Computed values

Task: estimate the DD-PBE0 on HSE06 geometries result for the yttrium–lanthanum complex (Y(Zr)–La(Zr)) in hafnium zirconate (space group Pc, #7) (polar orthorhombic phase, Hf and Zr in alternate (001) planes, charge -1, spin 1/2, about C1 symmetry) (remark: this charge is never the stable one).
Answer: net spin on all the Hf atoms -0.01 electrons, net spin on all the La atoms 0.04 electrons, net spin on all the O atoms 0.98 electrons, net spin on all the Y atoms -0.01 electrons and net spin on all the Zr atoms -0.01 electrons

Task: estimate the HSE06 hybrid DFT result for the nitrogen–hafnium complex (N(O)–Hf(La)) in hexagonal lanthanum sesquioxide (space group P-3m1, #164) (charge +1, spin 1/2, on the O site with 6 La at a mean 2.73 Å, about C1 symmetry) (remark: this charge is never the stable one).
Answer: net spin on all the Hf atoms -0.01 electrons, net spin on all the La atoms 0.05 electrons, net spin on all the N atoms 0.85 electrons and net spin on all the O atoms 0.11 electrons

Q: What does DD-PBE0 on HSE06 geometries give for the tantalum–lanthanum complex (Ta(Hf)–La(Hf)) in hafnium(IV) oxide (space group Pca2_1, #29) (charge -1, spin 1/2, about C1 symmetry) (remark: the electron may be partly the host's own)?
A: The net spin on all the Hf atoms is 0.06 electrons, the net spin on all the La atoms is 0.01 electrons, the net spin on all the O atoms is 0.26 electrons and the net spin on all the Ta atoms is 0.66 electrons.

Task: estimate the r²SCAN on HSE06 geometries result for the vacancy–silicon complex (V(Hf)–Si(Hf)) in zircon-type hafnium(IV) silicate (charge -1, spin 1/2, about C1 symmetry).
Answer: net spin on all the Hf atoms -0.01 electrons, net spin on all the O atoms 1.02 electrons and net spin on all the Si atoms -0.01 electrons

Q: What does DD-PBE0 on HSE06 geometries give for the hafnium–hafnium complex (Hf(Y)–Hf(Y)) in C-type yttrium sesquioxide (charge -1, spin 1/2, on the Y site with 6 O at a mean 2.28 Å and the Y site with 6 O at a mean 2.28 Å, about C1 symmetry)?
A: The net spin on all the Hf atoms is 0.00 electrons, the net spin on all the O atoms is 0.37 electrons and the net spin on all the Y atoms is 0.62 electrons.